[PBE] CuRu3Al2 (P-3m1): ρ0λ along c = 9.466 10⁻¹⁶ Ω m²
[PBE] Hf2TiC2N (P3m1): ρ0λ along c = 21.32 10⁻¹⁶ Ω m²
[PBEsol] InNiPd (P4/nmm): ρ0λ along c = 8.986 10⁻¹⁶ Ω m²
[PBE] D022 Ni3Nb (remark: doubtful): ρ0λ along c = 19.79 10⁻¹⁶ Ω m²
[AM05] hcp Hf (P63/mmc): ρ0λ along c = 11.21 10⁻¹⁶ Ω m²
[PBE] YNi2Ga2C (I4/mmm): ρ0λ along c = 11.78 10⁻¹⁶ Ω m²
[PBE] Ag2AuNi3 (P-3m1): ρ0λ along c = 8.703 10⁻¹⁶ Ω m²
[PBE] CuCaS2 (P4/mmm) (remark: doubtful): ρ0λ along c = 406.1 10⁻¹⁶ Ω m²
[PBEsol] Hg2Cd (P6/mmm): ρ0λ along c = 8.321 10⁻¹⁶ Ω m²
[PBEsol] HfMo2WN2 (P4mm): ρ0λ along c = 28.45 10⁻¹⁶ Ω m²
[PBEsol] Au2CaSi2 (I4/mmm): ρ0λ along c = 12.57 10⁻¹⁶ Ω m²
[PBE] Ru2YP2 (I4/mmm): ρ0λ along c = 11.71 10⁻¹⁶ Ω m²
[PBEsol] GaHgTe2 (R-3m): ρ0λ along c = 20.02 10⁻¹⁶ Ω m²
[PBEsol] Ni2CaSi2 (I4/mmm): ρ0λ along c = 10.88 10⁻¹⁶ Ω m²
[vdW-DF-C09] HfTe2 (P-3m1): ρ0λ along c = 74.03 10⁻¹⁶ Ω m²
[PBEsol] Al3Ti2 (R-3m): ρ0λ along c = 14.66 10⁻¹⁶ Ω m²
[PBE] Ni2LaP2 (I4/mmm): ρ0λ along c = 12.84 10⁻¹⁶ Ω m²
[PBE] Zr2HfC3 (I4/mmm): ρ0λ along c = 34.03 10⁻¹⁶ Ω m²
[PBEsol] CuAl2-type NiTa2 (I4/mcm): ρ0λ along c = 8.127 10⁻¹⁶ Ω m²
[PW91] hexagonal close-packed Cd: ρ0λ along c = 10.02 10⁻¹⁶ Ω m²
[PBE] IrLaGe3 (I4mm), in the unit cell of LaIrSi3: ρ0λ along c = 16.33 10⁻¹⁶ Ω m²
[PBE+D3(BJ)] NbTe2 (P63/mmc): ρ0λ along c = 42.10 10⁻¹⁶ Ω m²
[PBE] Ga4Ca (I4/mmm), in the unit cell of NaGa4: ρ0λ along c = 22.64 10⁻¹⁶ Ω m²
[PBE] alpha-Ta2C, at a pressure of 5 GPa: ρ0λ along c = 19.72 10⁻¹⁶ Ω m²